We ran r2SCAN on corundum-type Mg4Ta2O9 and found that its electron effective mass for density of states calculations is 1.4 m₀, its effective density of states for electrons at room temperature is 4.1e+19 per cm³, its E_CB2 − E_CB1 is 0.22 eV, its hole mass is 3.4 m₀, its density of states effective mass of holes is 7.8 m₀ and its NV (300 K) is 5.4e+20 per cm³.